LiGa2F6 (P42/mnm, #136)
functional: r²SCAN
calculated density: 4.22 g/cm³
energy above the lowest-energy combination of other phases: 211 meV atom⁻¹
E_coh per atom: 4.05 eV/atom
electronic density of states at the Fermi level N(EF): 0.13 per eV per atom

Mn6Al5Si6 (I4mm)
functional: r²SCAN+rVV10
calculated density: 5.25 g/cm³
energy above the lowest-energy combination of other phases: 50 meV atom⁻¹
E_coh per atom: 4.32 eV/atom

SrB2O3F2 (P31m, #157)
functional: r²SCAN
calculated density: 4.12 g/cm³
energy above the lowest-energy combination of other phases: 18 meV atom⁻¹
E_coh per atom: 6.20 eV/atom

TlBi3Te2I6 (R-3m, #166)
functional: r²SCAN+rVV10
calculated density: 5.98 g/cm³
energy above the lowest-energy combination of other phases: 80 meV atom⁻¹
E_coh per atom: 2.40 eV/atom